We ran r2SCAN on an O atom (neighbours Ga at 1.93 Å (which has 4 O), Zn at 1.93 Å (4 O), In at 2.10 Å (5 O), Zn at 2.34 Å (5 O); H at 2.04 Å; 1.78 Å from the defect) at an O vacancy holding one H (charge -1; as H on metal; the missing O was bonded to 1 In, 1 Ga and 2 Zn; nearest metals Ga at 1.2 Å, Ga at 1.7 Å, Ga at 2.8 Å, Zn at 3.0 Å and In at 3.3 Å) in amorphous InGaZnO4 (cooled at 3 K/ps) (remark: such values missed their lab check; a learned potential made the glass; it may ionize in a larger cell; metals trap two of the electrons, and in HSE06 such forms are almost never as stable as charge +1) and found that its quadrupole coupling C_Q of ¹⁷O is 3.96 MHz and its field-gradient asymmetry η is 0.67.